Compound  Space group  Functional  Remark  Alloy formation enthalpy from the P4/mmm parent compounds WPt3Cu2 and WPt3Ag2 [meV/atom]
intermetallic W2Pt6Cu3Ag  I4mm  OFR2  doubtful: it includes the strain energy of another functional's geometry  14.88